At the r2SCAN+rVV10 level, an ultrathin sheet of WMoO$_{6}$ in Pmn2$_{1}$ (2 layers) shows an electron affinity of 6.96 eV.
According to r2SCAN+D3(BJ), an ultrathin sheet of tolbachite (CuCl$_{2}$) (2 layers) has an electron affinity of 6.33 eV.
At the LDA level, the (11$\bar{2}$0) In$_{2}$Ga$_{2}$AlP$_{5}$ surface in R3m (8.0 Å film) shows an electron affinity of 4.29 eV.
According to PW91, the (0 1 0) Nb$_{2}$AsP surface in Imm2 (3.4 Å film) has an electron affinity of 4.85 eV.
At the HSE03 level, the (0 0 1) PbCl2-type ThS$_{2}$ surface in Pnma (8.6 Å film) shows an electron affinity of 3.49 eV.
At the LDA level, a sheet of ScGe2SbS5 in P3m1 (1 layer) (remark: doubtful) shows an electron affinity of 5.67 eV.
At the r2SCAN0 level, the (11$\bar{2}$0) hexagonal InN surface (10.7 Å film) shows an electron affinity of 4.47 eV. Experimentally, InN (P63mc) has an electron affinity of 5.8 eV (approximate).
According to BLYP, a (11$\bar{2}$0) slab of CdS (about 8 Å thick) has an electron affinity of 3.87 eV.
At the LDA level, a (11$\bar{2}$0) slab of CdZnO$_{2}$ (about 8 Å thick (on the ordered crystal's own axes)) shows an electron affinity of 5.36 eV.
According to PBE, the (1 0 0) In$_{2}$GaN$_{3}$ surface in Cmc2$_{1}$ (5.2 Å film) has an electron affinity of 4.67 eV.
At the HSE06+D3(BJ) level, the (11$\bar{2}$0) CuPt-ordered InGaSb$_{2}$ surface (8.9 Å film) shows an electron affinity of 3.66 eV.
According to PBEsol, the (1 0 0) Cd$_{2}$MgSe$_{3}$ surface in I$\bar{4}$m2 (10.7 Å film) has an electron affinity of 4.24 eV.
According to PBEsol, the (0 1 0) SnSiO$_{4}$ surface in Cmmm (6.4 Å film) has an electron affinity of 5.89 eV.
According to PBE, a (0001) slab of SrCd$_{2}$P$_{2}$ (about 15 Å thick (on the ordered crystal's own axes), with Mg for the outermost Cd) has an electron affinity of 2.73 eV.
According to LDA, the (11-20) surface of InGaAlAs3 in P3m1 (8.3 Å film) has an electron affinity of 4.07 eV.
At the PBE level, the (11-20) surface of LaLuO3 in P3m1 (7.5 Å film) shows an electron affinity of 1.38 eV.
According to HSE06@PBE, a (110) film of CdTe (about 14 Å thick) has an electron affinity of 3.67 eV.
At the PBE level, the (010) surface of HfZrO4 in P21/m (3.6 Å film) shows an electron affinity of 2.46 eV.
At the LDA level, the (100) surface of Hg2ZnSeTe2 in I-4m2 (6.7 Å film) shows an electron affinity of 4.33 eV.
According to HSE06@PBE, an ultrathin sheet of Bi$_{2}$InSbS$_{6}$ in Cm (1 layer) (remark: doubtful) has an electron affinity of 4.81 eV.
At the PBE+D3 level, a sheet of BiSbSe2Te in C2/m (1 layer) shows an electron affinity of 4.44 eV.
According to rev-vdW-DF2, a sheet of SnGeBi4Te8 in C2/m (2 layers) has an electron affinity of 4.51 eV.
At the SCAN level, the (001) surface of anatase-type ZrO2 in I41/amd (13.3 Å film) shows an electron affinity of 2.54 eV. In the lab, ZrO2 (phase not stated) shows an electron affinity of 2.4 eV.
At the HSE06 level, the (0 1 0) InAl$_{4}$P$_{3}$As$_{2}$ surface in Cm (4.0 Å film) shows an electron affinity of 3.40 eV.
According to LDA, the (10$\bar{1}$0) Zn$_{3}$Si$_{2}$GeN$_{6}$ surface in P31m (4.7 Å film) has an electron affinity of 5.01 eV.
At the PBEsol level, a (001) film of AgCl (about 11 Å thick) shows an electron affinity of 4.52 eV.
At the LDA level, a sheet of tetradymite-type Sb2SeTe2 in R-3m (3 layers) shows an electron affinity of 4.71 eV.
According to HSE06, the (0 0 1) α-MgH$_{2}$ surface (9.0 Å film) has an electron affinity of 1.67 eV.
At the HSE06@PBE level, the (1 1 0) double perovskite Ba$_{2}$YNbO$_{6}$ surface (9.0 Å film) shows an electron affinity of 2.66 eV.
According to PBE, a neutral vacant tellurium site (site 3 of 3) in a sheet of Ga$_{2}$TeSe (36-atom cell) (remark: doubtful) has an electron affinity of 4.13 eV.
At the HSE06@PBE level, the (1 1 0) rock salt RbH surface (12.6 Å film) shows an electron affinity of 0.75 eV.
According to PBEsol, the (1 0 0) rutile SnO$_{2}$ surface (7.2 Å film) has an electron affinity of 6.40 eV. Measurements on SnO2 (P42/mnm) find an electron affinity of 4.8 eV.